AlCl3/a-SiO2 (dried surface, strained exposed Si, 1.4 free OH nm⁻²), molecularly adsorbed at 0.69 per nm²
functional: RPBE-D3//r2SCAN+rVV10
remark: the same calculation in r2SCAN+rVV10 missed its lab check; one small patch, and a learned potential made the glass; counts from the monomer, though the vapour can be largely dimers; the surface is metastable, as it has a lower form; at best metastable, as a reacted form is lower in r2SCAN+rVV10
adsorption energy (negative if bound): -1.27 eV